Calculated properties

We ran r2SCAN meta-GGA on tetragonal barium metatantalate (space group P4/mmm, #123) and found that its net magnetic moment μ is 0.00 μB per atom.
When monoclinic Al₄CrO₅(OH)₅ (space group P2₁/m, #11) is calculated with r2SCAN+rVV10, the largest site-resolved magnetic moment is 2.39 μB, the magnetization is 0.00 T and the E(lowest non-FM order) − E(FM) is -2 meV per magnetic atom.
We ran r2SCAN+rVV10 on trigonal Mg₂CdAs₂ (space group P3m1, #156) and found that its density is 4.81 g/cm³, its energy above the lowest-energy combination of other phases is 19 meV per atom and its atomization energy per atom is 2.77 eV atom⁻¹.
We ran r2SCAN+rVV10 on hexagonal ThAlB (space group P6₃/mmc, #194) and found that its net magnetic moment μ is 0.00 μB per atom.